Calculated properties

rev-vdW-DF2 predicts that an ordered monolayer of the thiol C11H24OS (R-SH → RS* + ½ H2, R = 11-hydroxyundecyl) on unmodified rhodium (111) (5.36 molecules per nm², 1 per cell) (remark: this kind of calculation missed its lab check; such changes were mostly too negative) has a change in work function after coating (Δφ) of -2.26 eV.
r²SCAN+rVV10//rev-vdW-DF2 predicts that WCl₆* + BH₂* → WCl₅* + BH₂Cl* on W(110) (remark: the same calculation in rev-vdW-DF2 missed its lab check; only an estimate, as no saddle converged; further bonds break past the saddle) has a transition-state energy relative to the separately adsorbed reactants of 0.02 eV.
ωB97M-V//ωB97X-D3(BJ) predicts that MoI₄ + SiH₂Cl₂ → MoHI₃ + SiHCl₂I (gas-phase ligand exchange) (remark: not checked against measurements) has a ΔH_rxn at 298 K of 43.3 kJ/mol, a reaction Gibbs energy ΔrG at 100 °C and 1 bar of 31.6 kJ/mol, a reaction Gibbs energy ΔrG at 200 °C and 1 bar of 27.7 kJ/mol, a reaction Gibbs energy ΔrG at 300 °C and 1 bar of 23.5 kJ/mol and a reaction Gibbs energy ΔrG at 400 °C and 1 bar of 19.2 kJ/mol.
rev-vdW-DF2 gives the transition state for diffusion of H into the Mo/Si-terminated tetragonal MoSi2(110) surface (the most weakly bound atom of an adsorbed layer of 9.3 H atoms/nm² (5 per cell), with the others left on the surface, between its most stable site up to 2.15 Å deep and that 2.15 to 4.3 Å deep) a max. host atom displacement (combined effect of all H in the cell) of 0.22 Å and a lattice distortion energy of the host per cell, induced by all H atoms together of 0.56 eV.
DFT (r2SCAN) gives cubic SrTiO3 (Pm-3m) with Sb on 3.7% of the Ti sites (6.2×10²⁰ cm⁻³) (periodic array of neutral dopants, at the undoped r2SCAN lattice) (remark: not checked against measurements; forms that distort the whole host were lower) an average linear lattice strain if the cell were allowed to relax of 0.114 %, a relative change in lattice parameter per unit dopant concentration of 1.84 Å^3 and a calculated lattice-strain contribution to the doping-induced band gap change of -0.008 eV.
ωB97M-V//r²SCAN+rVV10 with a CCSD(T) cluster correction predicts that the reaction SnH4(g) + H* → SnH3* + H2(g) (exchange with a surface group; the molecule's Sn atom gives one of its own H atoms to the leaving group, and takes the surface's) at a surface Si atom at a step's edge on H/Si(001)-(2×1) with unrebonded SB-type steps (4.73 nm² cell) (remark: not checked against measurements) has an adsorption energy before reaction (negative if bound) of -0.31 eV, a reaction energy with both reactants and products at infinite separation of -0.38 eV, an energy change from separated reactants to products still adsorbed on the surface of -0.46 eV and a desorption energy of the gaseous product of 0.08 eV.
harmonic transition-state theory on rev-vdW-DF2 predicts that the reaction SiH3CH3* → SiH2CH3* + H* on Si-terminated MnP-type RhSi(011) (axes b < a < c) precovered with 8.8 CH3 per nm² (1.58 nm² cell) (remark: this method missed its lab check on clean surfaces' barriers; the layer has a lower arrangement that the search missed; the barrier may be too high, as the path starts above the reactants' lowest state; counts from the reactant's rearranged layer; the top may be too high, as its layer is in a higher form than the reactant's; the search may have missed a lower arrangement of the layer) has a log10 of the reactive sticking coefficient at 300 °C, neglecting site blocking by the layer of -13.8.
PBEsol + non-self-consistent spin-orbit coupling on rescaled r²SCAN geometries gives an isolated [10-10] nanowire with a diameter of 1.03 nm, made of Pt₂Al₃ (P-3m1) (38 atoms per repeat, as Al22Pt16, 300 K, current along the wire) (remark: not checked against measurements) a ballistic conductance Gb with EF shifted by -0.2 eV of 2.75 G₀, a ballistic conductance Gb with EF shifted by -0.1 eV of 2.97 G₀, a ballistic conductance Gb with EF shifted by +0.1 eV of 2.87 G₀ and a ballistic conductance Gb with EF shifted by +0.2 eV of 3.16 G₀.
r²SCAN+rVV10 gives the reaction Mg-O + NH3 → Mg-NH2 + H-O of one molecule with one Mg-O bond in amorphous CaMgSi2O6 (at one 2.01 Å bond picked for a low transition state, with the attacked Mg bonded to 4 O, and the leaving O to 1 Si, 2 Mg and 1 Ca at angles of 87°, 113° and 126° to the bond) (remark: barely checked against measurements; a learned potential made the glass; other bonds change too; probably about 0.2 eV too low, to judge by coupled cluster on molecules; the search is unsure in glasses with a metal) a TS energy (relative to the isolated molecule and bare glass) of 0.85 eV and a reaction barrier measured from the molecule's most stable state beside the bond of 1.41 eV.
LDA on r²SCAN+rVV10 geometries gives an unsupported (10-10) nanosheet of 6 cation layers taken from the wurtzite polymorph of GaN (P6_3mc) (2×1 cell, bare, doped with 1 Y for Ga per 33 Å² cell, dopants in the middle layers) (remark: not checked against measurements) a solution energy (taking up rock-salt YN and giving off wurtzite GaN) of 1.362 eV per Y and an absolute value of the change in the vacuum potential jump on dopant incorporation of 0.18 eV.
r²SCAN+rVV10 gives the etch step (*N)2(*NH)SiF + HF(g) + NH3(g) → (*N)(*NH)SiF2 + *NH + NH3(g) (HF breaking the Si-N back bond (to *N), with NH3 as the proton's relay) on amorphous Si₃N₄ substrate covered with NH₂ at 4.3 per nm² and NH at 4.3 per nm² (at the Si that starts bonded to F at 1.61, N at 1.70, N at 1.78 and N at 1.82 Å, whose 1.78 Å bond breaks, 1.16 nm² cell) (remark: one patch of a glass that a learned potential made; one site of one small amorphous model; the surface is metastable, as it has a lower form) a vacuum-aligned HOMO level of the starting slab of -4.74 eV and a lowest unoccupied orbital energy of the initial slab on the absolute vacuum scale of -0.89 eV.
r²SCAN+rVV10 gives the etch step (*O)3Si(OH) + H2O(g) + H2O(g) → (*O)2Si(OH)2 + *OH + H2O(g) (H2O breaking the Si-O back bond, with a second H2O as the proton's relay) on (10-10) α-quartz SiO₂ bearing 7.6 vicinal OH groups per nm² (1.31 nm² cell) an interatomic distance between the newly bonded Si and O atoms in the product of 1.67 Å and an interatomic distance between the newly bonded O and H atoms in the product of 0.99 Å.
RPBE ΔSCF on r²SCAN+rVV10 geometries gives a C atom (bonded to 2 H, N and C; one of 4 alike) of intact adsorbed Zr(NEtMe)4 on Mo(110) (clean surface) (coverage 0.65 per nm²) (remark: its lab check passed, but had no case like this) a C 1s BE (vs. EF, one-point calibration to experiment) of 285.56 eV.
HSE06 on r²SCAN geometries gives an In atom (bonded to 6 O; 3.84 Å from the defect) at an O vacancy holding one H (charge +1; as H on metal; the missing O was bonded to 1 In and 2 Zn; nearest metals Zn at 1.9 Å, In at 1.9 Å, Zn at 1.9 Å, Ga at 3.5 Å and Ga at 3.7 Å) in amorphous indium gallium zinc oxide with an atomic ratio of In:Ga:Zn = 1:2:1 (remark: such values missed their lab check, which had only other elements; a learned potential made the glass; includes a lasting rearrangement of the glass) a ¹¹⁵In NMR quadrupolar coupling parameter C_Q of -91 MHz.
hybrid DFT (HSE06) gives an In dangling bond (backed by two As and two O) with added H near the interface of Al2O3 on In-terminated InAs(001) (1.0 Å into the InAs from interface 1, the upper cation-terminated (001) face of InAs against Al2O3) (remark: one site in one model; a lower structure may be missing; a form with H as a separate proton is probably lower; not checked against measurements) a passivation energy ΔE_pass w.r.t. molecular H₂ at EF − E_VBM = Eg/2 in InAs (< 0 if exothermic) of 1.78 eV.
DFT (r2SCAN) predicts that the P_Ge-P_Ge complex in diamond-cubic germanium (net spin 1 μB at charge +1 and 0 μB at charge 0) (remark: the pair isn't bound at some charges; such barriers missed their lab check, and real ones can be far lower) has a Marcus activation energy for electron capture by the defect in charge state +1 of 0.03 eV and a Marcus barrier for hole capture in charge state 0 of 0.02 eV.